SD-Li₂PNO₂, Ge_P defect, on 1 of 6 sublattice sites / PBEsol / calculated widest band gap in the vicinity of the Fermi level: 5.189 eV / calculated energy separation between the highest filled and lowest empty states: 0.000 eV
Cd2ZnS3 in C2, (100) surface, 12.0 Å film / r²SCAN+D4 (remark: doubtful: it includes the strain energy of another functional's geometry) / γ_surf: 0.58 J/m²
VHf₂S₆ in C2/m, No. 12, two-dimensional crystal, layer number N = 1 / PBE+D3(BJ) / net magnetic moment μ: 0.11 Bohr magnetons per atom
B1 zinc oxide / PBE+D3(BJ) / calculated smallest direct gap: 2.320 eV; vs experiment: ZnO (wurtzite, P63mc): band gap = 3.2 eV
Sn₂CuAu in P3̄m1, No. 164 / LDA / density of states N(E) averaged over approximately EF ± 0.4 eV: 0.346 states/eV per atom
C15 Al₂Sc / PBE / density of states N(E) averaged over approximately EF ± 0.4 eV: 0.541 states/eV per atom
(110)-oriented LiSi₂N₃ surface in Cmc2₁, No. 36, thickness t = 13.7 Å / r2SCAN / ionization potential: 5.77 eV
ZrTa2Si6 in C222 / PBE / volume: 15.3 Å^3/atom
In₂Cu₂S₃Se in C2, No. 5, Cl_S defect (site 1 of 2), on 1 of 12 sublattice sites / MACE-MPA-0 (machine-learned potential) / energy of substitution: 0.15 eV
Mo₅W in P4/mmm, No. 123, neutral V_Mo defect (site 2 of 3), 24-atom supercell, Mo-rich conditions / PET-OMAD-S (machine-learned potential) / ΔEf: 3.11 eV
low quartz (silica), Sb_Si defect, Sb doping level: 11.1% / PBE / net magnetic moment of the simulation cell (spin only): 1 μ_B / largest single-site spin moment (m_max): 0.489 μ_B
AlBP2 in Cm / PBEsol / unit-cell edge length a: 13.08 angstrom / b-axis lattice constant: 3.376 angstrom / unit-cell parameter c: 6.182 angstrom / ρ: 2.638 g cm⁻³ / mean NN distance: 2.053 angstrom / ∠(a, c) of the conventional cell: 113.1 degrees
SnSiGe₂ in Pm, No. 6, Al_Si defect (site 1 of 3), on 1 of 6 sublattice sites / r²SCAN+rVV10 / density of states N(E) averaged over approximately EF ± 0.4 eV: 0.132 states/eV per atom
(001)-oriented ε-dititanium nitride surface in P4₂/mnm, No. 136, thickness t = 4.5 Å / PBE / density of states N(E) averaged over approximately EF ± 0.2 eV: 1.038 states/eV per atom
trigonal BaSi2 in P-3m1, Sr substituting for Ba, 1 in 9 / LDA / density of states N(E) averaged over approximately EF ± 0.4 eV: 0.328 states/eV per atom
wurtzite CdS in P63mc, (10-10) surface, 3.6 Å film / r²SCAN+D4 / electron affinity: 3.55 eV; vs experiment: CdS (P63mc): electron affinity = 4.5 eV